Computed values

| crystal | space group | case | functional | share of the density of states projected onto magnetic ions at the poorer gap edge in dynamical mean-field theory (0 if there is no gap or a wide band sets it) [%] |
|---|---|---|---|---|
| KV4O8 | I4/m | double counting: following, kelvin: 600 | PBEsol+DMFT at 600 K | 0.0 |